Calculated properties

Within DFT-LDA, CaGa5 (P6/mmm) is found to have a bulk modulus of 57 GPa, a shear modulus of 4 GPa and a Young's modulus of 11 GPa.